Simulation summary

HSE06 gives Re₂Hf₁₃Te₁₀ [I4, no. 79] (far pair) (remark: doubtful: it includes the strain energy of another functional's geometry) an energy change ΔE on forming the pair from isolated defects of 1.275 eV.
HSE06 gives Zn₄Mg₂S₅N [Pc, no. 7] (far pair) (remark: doubtful: it includes the strain energy of another functional's geometry) an energy change ΔE on forming the pair from isolated defects of -0.262 eV.
PET-OMat-S (machine-learned potential) predicts that Sn₆Ge₁₄As [Cm, no. 8] (close pair) has an energy change ΔE on forming the pair from isolated defects of 0.278 eV.
r²SCANh gives Zr₃Rb₆S₂F₁₆ [P1, no. 1] (close pair) (remark: doubtful: it includes the strain energy of another functional's geometry) an energy change ΔE on forming the pair from isolated defects of -2.871 eV.
r2SCAN gives Zn₂Au₅Pt [Pm, no. 6] (close pair) (remark: doubtful) an energy change ΔE on forming the pair from isolated defects of -0.154 eV.
vdW-DF2 gives Ga₃In₉SbSe₁₁ [P3, no. 143] (far pair) (remark: doubtful: it includes the strain energy of another functional's geometry) an energy change ΔE on forming the pair from isolated defects of -0.184 eV.
PBEsol gives In₅ZnAs₅Sb [Fmm2, no. 42] (far pair) (remark: doubtful: the reference from which the result counts may be unsound) an energy change ΔE on forming the pair from isolated defects of -0.085 eV.
PBEsol predicts that Sn₂Cu₄Be₂PS₇ [Ima2, no. 46] (middle pair) (remark: doubtful) has an energy change ΔE on forming the pair from isolated defects of -0.125 eV.
HSE06 gives Sc3Al3SiN5 [Cm] (close pair) (remark: doubtful: it includes the strain energy of another functional's geometry) an energy change ΔE on forming the pair from isolated defects of -5.566 eV.
HSE06 gives SnPd7Te8 [P2/m] (middle pair) (remark: doubtful: it includes the strain energy of another functional's geometry) an energy change ΔE on forming the pair from isolated defects of -0.253 eV.
r²SCAN+rVV10 gives Ga₁₄Se₇Bi₂Te₁₂ [P1, no. 1] (far pair) (remark: doubtful: it includes the strain energy of another functional's geometry) an energy change ΔE on forming the pair from isolated defects of -0.073 eV.
HSE06 predicts that Sc₈HfGe₃N₃ [Cm, no. 8] (far pair) (remark: doubtful: it includes the strain energy of another functional's geometry) has an energy change ΔE on forming the pair from isolated defects of 0.302 eV.
PET-OMat-S (machine-learned potential) gives V₇Nb₇Ta₇C₁₂P₂ [P1, no. 1] (middle pair) an energy change ΔE on forming the pair from isolated defects of 0.068 eV.
PBEsol predicts that Ag₄Te₁₁SI₄ [P1, no. 1] (middle pair) (remark: doubtful: it relaxed to a cell whose proportions differ from the given one's by over 8%) has an energy change ΔE on forming the pair from isolated defects of -0.019 eV.
r2SCAN gives Zn2Pt16Si9 [P1] (close pair) (remark: doubtful: it includes the strain energy of another functional's geometry) an energy change ΔE on forming the pair from isolated defects of 0.072 eV.
HSE06 gives Ga₅SiP₂As₃Sb [Cm, no. 8] (far pair) (remark: doubtful: it includes the strain energy of another functional's geometry) an energy change ΔE on forming the pair from isolated defects of -0.239 eV.
PBEsol gives Ga₁₀Mg₂B₃N₃P₁₂ [P1, no. 1] (close pair) (remark: doubtful: the cells may differ in a second way, such as a distortion that only some of them made, so their differences needn't come from the stated change) an energy change ΔE on forming the pair from isolated defects of 1.733 eV.
HSE06 predicts that Pd₄Ba₂SbS₇ [Cm, no. 8] (close pair) (remark: doubtful: it includes the strain energy of another functional's geometry) has an energy change ΔE on forming the pair from isolated defects of -1.086 eV.
PBEsol gives Ca₅H₅BrCl₉ [P1, no. 1] (close pair) an energy change ΔE on forming the pair from isolated defects of -0.001 eV.
HSE06 predicts that CdZn₁₁S₂Se₁₀ [R3, no. 146] (far pair) (remark: doubtful: the reference from which the result counts may be unsound) has an energy change ΔE on forming the pair from isolated defects of 0.044 eV.
HSE06 predicts that a 2D sheet of In₄S₅Br (far pair) (remark: doubtful: it includes the strain energy of another functional's geometry) has an energy change ΔE on forming the pair from isolated defects of -0.162 eV.
SevenNet-0 (machine-learned potential) predicts that Re3Cl8F [C2/m] (middle pair) (remark: doubtful: it includes the strain energy of another functional's geometry) has an energy change ΔE on forming the pair from isolated defects of 0.193 eV.
LDA predicts that Ga₅Co₄Ca₂Ge [Cm, no. 8] (middle pair) (remark: doubtful: it includes the strain energy of another functional's geometry) has an energy change ΔE on forming the pair from isolated defects of -0.151 eV.
PBEsol gives Nb₂Si₂₅C₂₇ [I4̄m2, no. 119] (middle pair) an energy change ΔE on forming the pair from isolated defects of -0.066 eV.
PBEsol gives Al₂ZnPdAg₈ [Cm, no. 8] (close pair) (remark: doubtful) an energy change ΔE on forming the pair from isolated defects of -0.022 eV.
r2SCAN predicts that Al₇SiP₆As₂ [Imm2, no. 44] (far pair) (remark: doubtful: the reference from which the result counts may be unsound) has an energy change ΔE on forming the pair from isolated defects of 0.057 eV.
HSE06 gives a 2D sheet of TiZrHf₃Se₉Cl (close pair) (remark: doubtful: it includes the strain energy of another functional's geometry) an energy change ΔE on forming the pair from isolated defects of 0.099 eV.
PBEsol predicts that Rb₂I₂Cl₁₁F [Cm, no. 8] (far pair) (remark: doubtful: the cells may differ in a second way, such as a distortion that only some of them made, so their differences needn't come from the stated change) has an energy change ΔE on forming the pair from isolated defects of -0.019 eV.
SOGGA gives Cd3Zn6Se3AsTe5 [P1] (close pair) (remark: doubtful: it includes the strain energy of another functional's geometry) an energy change ΔE on forming the pair from isolated defects of 0.095 eV.
HSE06 predicts that Zn₂Cd₄Mg₂PTe₇ [Cm, no. 8] (far pair) (remark: doubtful: it includes the strain energy of another functional's geometry) has an energy change ΔE on forming the pair from isolated defects of 0.049 eV.
PET-MAD-S 1.6 (machine-learned potential) predicts that Al₂₇Ir₈Ta [C2/m, no. 12] (middle pair) has an energy change ΔE on forming the pair from isolated defects of 0.073 eV.
HSE06 predicts that Hf₆Sc₉As₂N₁₀ [Cm, no. 8] (close pair) (remark: doubtful: it includes the strain energy of another functional's geometry) has an energy change ΔE on forming the pair from isolated defects of -1.503 eV.